3C-SiC in F-43m, Ni on Si's site, 3C polytype, charge 0, spin 1, about Cs symmetry, nucleus: C with 3 Si at 1.88 to 1.90 Å and 1 Ni at 1.96 Å, 1.96 Å from the atom with the most spin by PBEsol on HSE06 geometries -> carbon-13 contact hyperfine coupling 0.03 MHz, ¹³C anisotropic hyperfine parameter b (A∥ = a + 2b) -1.46 MHz, local spin population from Voronoi analysis 0.044 electrons
C in Fd-3m, Be on C's site, charge -1, spin 1/2, about C3v symmetry, nucleus: C with 4 C at 1.53 to 1.55 Å, 4.02 Å from the atom with the most spin, mean of 3 alike by HSE06 -> carbon-13 contact hyperfine coupling 6.86 MHz, ¹³C anisotropic hyperfine parameter b (A∥ = a + 2b) 2.68 MHz, local spin population from Voronoi analysis 0.018 electrons, PAW-sphere s spin population of the atom 0.001 electrons, atomic p spin population ρp (PAW sphere) 0.012 electrons